Simulation summary

trigonal Hf3TiC2Cl4 (P3m1, no. 156) by r2SCAN+rVV10 → ΔEf -1.71 eV atom⁻¹
rhombohedral tin diselenide (R-3m, no. 166), temperature: 300, bands: hse06, carriers: electrons, doping: 19 by r2SCAN's bands fitted to HSE06's (with spin-orbit coupling) → HSE06 band gap of the underlying bands, including spin–orbit coupling 0.78 eV
PtSbAs (P213) by HSE06 → calculated smallest direct gap 0.78 eV, calculated band gap with SOC 0.36 eV
tetragonal SrTl4 (I4/mmm, no. 139) by r2SCAN → ΔEf -0.20 eV atom⁻¹
monoclinic ThCoAl (C2/m, no. 12) by PBEsol → ΔEf -0.50 eV atom⁻¹
triclinic Tl4Ta2S11 (P-1, no. 2) by r2SCAN+rVV10 → lowest Γ-point optical vibrational wavenumber 23 1/cm, maximum phonon frequency ω_max at Γ (with NAC) 508 1/cm
monoclinic AgHgGaSe3 (Cc, no. 9) by r2SCAN+rVV10 → ΔEf -0.41 eV atom⁻¹
tetragonal BaBe4As3 (P4/mmm, no. 123) by r2SCAN → volume 17.4 Å³ per atom